At the DFT (PBEsol) level, N-site O (site 2 of 6) in GaAl₅N₆ (Cm) (1/18 substitution) (remark: doubtful: it includes the strain energy of another functional's geometry) shows a substitution energy E_sub of 0.02 eV. At the DFT (r2SCAN) level, Te-site Sb (site 3 of 3) in W₂SeTe₃ (P3m1) (1/12 substitution) (remark: doubtful: it includes the strain energy of another functional's geometry) shows a substitution energy E_sub of 1.28 eV. At the DFT (PBE) level, I substituting for Se in zinc-blende CdSe (F-43m) (1 in 16) (remark: doubtful: it includes the strain energy of another functional's geometry) shows a substitution energy E_sub of 0.66 eV. According to PBE+D3(BJ), O-site N (6-fold site) in RbNaH₂O₂ (Pm) (1/12 substitution) (remark: doubtful: it includes the strain energy of another functional's geometry) has a substitution energy E_sub of 4.82 eV. According to DFT (PBEsol), C-site S in Hf₄CN₃ (Pm3̄m) (1/4 substitution) has a substitution energy E_sub of 1.26 eV. According to DFT (PBE), Si substituting for N in Sc3NTe3 (P-62m) (1 in 4) (remark: doubtful: it includes the strain energy of another functional's geometry) has a substitution energy E_sub of 3.32 eV. At the DFT (r2SCAN) level, Mg-site In (site 2 of 2) in Mg₆AlSn (P6̄m2) (1/18 substitution) shows a substitution energy E_sub of 0.04 eV. According to RPBE, Ge-site P in GeSi₅ (P1̄) (1/4 substitution) (remark: doubtful: it includes the strain energy of another functional's geometry) has a substitution energy E_sub of 0.26 eV. According to SevenNet-l3i5 (machine-learned potential), Zr-site Y in AuBe5-type ZrNi₅ (F4̄3m) (1/4 substitution) has a substitution energy E_sub of 0.43 eV. According to r²SCAN+rVV10, S-site P (site 3 of 4) in WMo₃S₄Te₄ (P3m1) (1/16 substitution) has a substitution energy E_sub of 1.42 eV. At the DFT (r2SCAN) level, Cl substituting for Se (site 1 of 2) in Sn4S3Se2Te3 (Pm) (1 in 4) (remark: doubtful: it includes the strain energy of another functional's geometry) shows a substitution energy E_sub of -0.83 eV. At the PET-OMat-S (machine-learned potential) level, Al substituting for Si in Si2N2O (Cmc21) (1 in 12) shows a substitution energy E_sub of 0.54 eV. At the DFT (PBE) level, Si substituting for Ge in Ge3C5 (P-43m) (1 in 24) shows a substitution energy E_sub of -1.36 eV. According to DFT (PBEsol), Sn-site Bi in Cu₂NiSnSe₄ (I4̄) (1/4 substitution) has a substitution energy E_sub of 0.70 eV. At the DFT (r2SCAN) level, Si-site Ga in ZnSiN₂ (R3m) (ε_biaxial = -1.6%, strain plane (0001) in the ordered-cell basis, doping level 1/7) (remark: doubtful: it includes the strain energy of another functional's geometry) shows a substitution energy E_sub of 0.99 eV. According to PBE+D3(BJ), P substituting for S (site 2 of 3) in Hf4S7Se (P3m1) (1 in 21) has a substitution energy E_sub of 2.72 eV. According to MACE-MPA-0 (machine-learned potential), Ge substituting for Ga (site 2 of 2) in GaAlN2 (P3m1) (1 in 8) has a substitution energy E_sub of 1.10 eV. According to DFT (PBEsol), N-site C (next to 3 Hf and 3 Ti) in HfZrTiN₃ (P3m1) (1/12 substitution) has a substitution energy E_sub of 1.69 eV. According to DFT (PBE), Sc-site Mg in ScNb₃Re₂ (Cm) (1/6 substitution) has a substitution energy E_sub of 1.16 eV. At the MACE-MPA-0 (machine-learned potential) level, In-site Cd in InS (Pnnm) (1/16 substitution) shows a substitution energy E_sub of 0.44 eV. According to DFT (r2SCAN), Ti-site Nb (site 2 of 2) in HfZrTi₂O₈ (P2) (1/4 substitution) has a substitution energy E_sub of 1.96 eV. According to DFT (r2SCAN), Sb substituting for W (site 2 of 2) in WN (P63/mmc) (1 in 16) (remark: doubtful) has a substitution energy E_sub of 3.90 eV. At the DFT (r2SCAN) level, Ge-site P (site 6 of 6) in SnSi₂Ge₃ (Cm) (1/18 substitution) (remark: doubtful) shows a substitution energy E_sub of 0.56 eV. At the DFT (r2SCAN) level, Zn substituting for Cu in Cu2O (Pn-3m) (1 in 32) shows a substitution energy E_sub of 0.39 eV. At the PW91 level, Te-site Se in antifluorite Rb₂Te (Fm3̄m) (1/8 substitution) (remark: doubtful: it includes the strain energy of another functional's geometry) shows a substitution energy E_sub of -0.23 eV. According to DFT (PBE), Al-site Ge in GaAl₂Sb₂As (Cm) (1/10 substitution) (remark: doubtful) has a substitution energy E_sub of 0.95 eV. At the MACE-MPA-0 (machine-learned potential) level, Ni-site Ag in L12 Ni₃Si (1/24 substitution) shows a substitution energy E_sub of 1.87 eV. At the PET-OMat-S (machine-learned potential) level, Si-site As in La₃Si₂ (P4/mbm) (1/12 substitution) shows a substitution energy E_sub of -1.17 eV. At the DFT (PBEsol) level, Si-site As (site 4 of 9) in GeSi₉C₄ (Cm) (1/18 substitution) (remark: doubtful: it relaxed to a cell whose proportions differ from the given one's by over 8%) shows a substitution energy E_sub of 0.78 eV. According to DFT (LDA), V substituting for Zr in BaSrZrTiO6 (P42/m) (1 in 4) (remark: doubtful: it includes the strain energy of another functional's geometry) has a substitution energy E_sub of 3.12 eV. According to DFT (PBEsol), Nb-site Ti in HfNbCN (R3m) (1/7 substitution) (remark: doubtful: it includes the strain energy of another functional's geometry) has a substitution energy E_sub of -0.93 eV. According to DFT (r2SCAN), Sn-site Tl (site 1 of 3) in Sn₃Ge₅ (P3m1) (1/12 substitution) (remark: doubtful: it includes the strain energy of another functional's geometry) has a substitution energy E_sub of 0.89 eV.